Calculations on the reaction TiBr4* → TiBr3* + Br* on Al-terminated Al3Ti(110) precovered with 3.6 CH3CH(CH2)CH3 per nm² (1.4 nm² cell) with harmonic transition-state theory on RPBE//rev-vdW-DF2 (remark: the layer rearranges into a higher form than its reference, and a lower one may exist; may be too fast, as any rise to the separated fragments isn't counted) yield a log10 of the reactive uptake coefficient at 300 °C, excluding site blocking by the layer of -35.7.
With HSE06 ΔSCF, we obtain for a C atom (bonded to 3 C at 1.52 to 1.56 Å; 0.5 Å from the defect's centre; 5.7 Å into the 4H-SiC from the interface at the Si face (0001) of 4H-SiC) at a Si vacancy (charge +1; spin moment 1 μB; 5.8 Å into the 4H-SiC from the interface at the Si face (0001) of 4H-SiC) in a stack of SiO2 on the polar faces of 4H-SiC (remark: atoms' shifts narrowly missed their lab check; one small model of the interface; the mean of any spin-split line; atoms move off their sites) a C 1s core-level shift (CLS) referenced to the average binding energy inside the 4H-SiC with the defect absent of 2.43 eV.
With PBEsol on rescaled r2SCAN geometries, we obtain for a Cl interstitial in tungsten carbide (space group P-6m2) (host C forced off its site and replaced there by Cl, exposed to 1 bar HCl + 1 bar H2, compound formation suppressed) (remark: not checked against measurements; the small cell strains the interstitial, raising its energy) a log10 of the equilibrium concentration of dissolved Cl in atoms per host atom at 100 °C of -128.5, a log10 of the equilibrium concentration of dissolved Cl in atoms per host atom at 400 °C of -73.5 and a log10 of the equilibrium concentration of dissolved Cl in atoms per host atom at 800 °C of -47.9.
Calculations on a pair made of the O self-interstitial and the O self-interstitial in cubic yttrium oxide (charge +1, spin 1/2, about C1 symmetry, nucleus: O with 1 O at 1.32 Å and 3 Y at 2.33 to 2.64 Å, 1.32 Å from the atom with the most spin) with PBEsol on HSE06 geometries yield a Fermi contact hyperfine coupling a_iso of ¹⁷O of -11.3 MHz, an anisotropic ¹⁷O hyperfine coupling constant b (A∥ = a + 2b) of -54.7 MHz, a ¹⁷O nuclear quadrupole coupling e²Qq/h of -14.4 MHz and a spin density integrated over the atom's Voronoi cell of 0.324 electrons.
Calculations on a B interstitial in zincblende cadmium telluride (in the most stable geometry along its diffusion pathway) with r²SCAN (remark: not checked against measurements) yield a relaxation volume at charge +3, Fermi level at the top of the valence band of 62.2 Å^3 and a charge-state +3 relaxation volume, Fermi level pinned to the conduction band edge of 100.5 Å^3.
With rev-vdW-DF2//r2SCAN+rVV10, we obtain for the etch step (*Ge)(*Si)SiF2 + HF(g) + H2O(g) → (*Ge)SiF3 + *SiH + H2O(g) (HF breaking the Si-Si back bond, with H2O as the proton's relay; once the site has reacted with 1 HF) on hydrogen-passivated Si0.5Ge0.5(100)-2×1 surface with a single H bonded to every dimer atom (at the Si (initially F 1.60/1.61 Å, Si 2.35 Å, Ge 2.39 Å) where the 2.35 Å bond breaks, 1.22 nm² cell area) (remark: not checked against measurements; one random arrangement of the alloy) an energy change on co-adsorbing the two unreacted molecules (negative means bound) of -0.76 eV, a reaction energy from separated reactants to separated products of -1.12 eV, a reaction energy before product desorption (relative to isolated reactants) of -1.23 eV and a desorption energy E_des of the volatile product of 0.10 eV.
Calculations on the second transition state in the aqueous cleavage of the Zn-O bond of Zn(OH)(H2O)2-OZn(OH)(H2O)2 (a cluster model of an oxide of In, Ga, Zn or Sn, such as IGZO or ITO) by two HF (3 further explicit waters, etchant at 1 mol/L, its parts already together, a path on which the metal first binds the new group; at this point: Zn-F forms) with B3LYP-D4/C-PCM yield an internuclear distance of the scissile Zn–O bond to the leaving group of 2.020 angstrom, a magnitude of the imaginary frequency ν‡ of 95 cm⁻¹, a Zn-F distance (forming bond) of 2.577 angstrom and an attack angle relative to the bond to the leaving group of 93 deg.
Calculations on the reaction Ca* + 2 F* + 2 HI(g) → Ca vacancy + CaI2(g) + 2 HF(g) at a top Ca atom (originally bonded to 7 F) on CaF2(111) (1.52 nm² cell) with HSE06-D3(BJ)//r2SCAN+rVV10 (remark: r2SCAN+rVV10 missed its lab check on which materials etch) yield an energy of the overall reaction per atom removed of 5.64 eV.
Calculations on interstitial F in amorphous In-Ga-Zn oxide (In:Ga:Zn = 2:1:2) (mean over sites) with HISS + transition-state theory with r2SCAN prefactors (remark: a learned potential made the glass; not checked against measurements; a lower hop is often missed; one hop doesn't show how mobile it is) yield a log10(rate/s⁻¹) of the lowest-barrier F hop to a new site, q = -1, T = 100 °C of 2.3, a log10(rate/s⁻¹) of the lowest-barrier F hop to a new site, q = -1, T = 250 °C of 5.4 and a log10(rate/s⁻¹) of the lowest-barrier F hop to a new site, q = -1, T = 400 °C of 7.1.
Calculations on a Ga atom (bonded to 4 O; 2.63 Å from the defect) at interstitial H (charge +1; as a hydroxyl; nearest metals Ga at 2.6 Å, In at 2.7 Å, In at 2.8 Å, In at 2.9 Å and Zn at 3.3 Å) in amorphous In-Ga-Zn oxide (In:Ga:Zn = 5:1:6) with r²SCAN (remark: such values missed their lab check; a learned potential made the glass) yield a C_Q (e²qQ/h) of ⁷¹Ga of 15.7 MHz and a quadrupolar asymmetry of 0.47.
With optB86b-vdW on r2SCAN geometries, we obtain for diffusion of interstitial Mn in zirconium carbide (space group Fm-3m) (remark: not checked against measurements) a migration barrier in all three dimensions of 0.88 eV and a formation energy of the highest transition state for Mn migration, referenced to bulk Mn of 6.65 eV.
Calculations on the recoil ejection of TiH from the surface of (100) surface of TiN, initially bare, with 11.2 hydrogen atoms added per square nanometer (outward-normal kick to TiH (4× Ti-N, 1× Ti-H surface bonds, Ti at −2.67 Å relative to the highest atom), 0.71 nm² cell area, 0 K, one trajectory, 8.857 eV recoil) with r2SCAN molecular dynamics yield a spin magnetic moment within the atom-centered spheres of the TiH at 8.8 fs into the trajectory of 0.00 μ_B, a spin magnetic moment within the atom-centered spheres of the TiH at 19.24 fs into the trajectory of 1.06 μ_B, a spin magnetic moment within the atom-centered spheres of the TiH at 29.63 fs into the trajectory of 1.47 μ_B, a spin magnetic moment within the atom-centered spheres of the TiH at 43.13 fs into the trajectory of 1.81 μ_B, a spin magnetic moment within the atom-centered spheres of the TiH at 59.63 fs into the trajectory of 2.00 μ_B and a spin magnetic moment within the atom-centered spheres of the TiH at 80.63 fs into the trajectory of 2.05 μ_B.
With r²SCAN, we obtain for Pb-doped Si3Ge (P-4m2, 1.5×10²¹ cm⁻³, 12.5% of Ge sites substituted) (ordered alloy supercell, periodic charge-neutral doping, pristine r2SCAN lattice constants, SOC not included) (remark: not checked against measurements) a VBM energy of the doped crystal relative to the pristine VBM, after alignment at the host cores of 0.103 eV, a Bloch spectral weight of the VB edge of 94 %, a Pb-projected weight of the valence-band edge of 7.8 %, a ΔE_CBM (doped minus undoped, host cores aligned) of -0.103 eV, a band-unfolding weight of the CBM state of 92 % and a Pb-projected weight of the conduction-band edge of 9.2 %.
With rev-vdW-DF2, we obtain for the band of the Si-O stretch of O bonded to Hf and Si (mixed with the Si-O stretch of OH bonded to Si; the lower in wavenumber of 2 such; 4 modes per cell) at the reacting site after the step O-H* + (O)2Hf(C5H5)(NMe2)* → (O)3Hf(C5H5)* + HNMe2 (earlier: HfCp(NMe2)3 binds at O-H and loses NMe2 as HNMe2, then the grafted group loses NMe2 as HNMe2 to another O-H) on amorphous SiO2 with 4.1 OH per nm² (1.5 nm² cell) (remark: such values missed their lab check in r2SCAN+rVV10; one small patch, and a learned potential made the glass; the product may have lower forms) an ω_harm (intensity-weighted mean) of 914 cm⁻¹.
With HSE06, we obtain for a substitutional Cd impurity at the Si site in 4H-silicon carbide (space group P63mc) (hexagonal Si position in the 4H lattice, charge q = +1, 3 unpaired e⁻) (remark: its small supercell probably lowers the symmetry; from a small supercell, whose images affect the defect strongly) a shortest Cd–C distance around Cd (×3) of 2.16 angstrom, a harmonic cadmium–carbon stretch constant for the 3 closest carbon atoms of 7.2 eV/Å², an interatomic distance r(Cd–C) to the 4th closest C atom of 2.18 angstrom and a Cd–C stretching force constant for the 4th nearest C atom of 6.4 eV/Å².
Calculations on AlMe2(OiPr) adsorbed on bare GaN(10-10) (intact molecule, surface coverage 1.01 nm^-2) with r2SCAN+rVV10 (remark: at best metastable, as a reacted form is lower in r2SCAN+rVV10) yield an adsorption-induced deformation energy of the surface of 0.47 eV, a ΔE_def of the adsorbate of 1.20 eV, an E_int between the deformed adsorbate and surface of -5.18 eV and an adsorption energy contribution from nonlocal vdW correlation of -0.58 eV.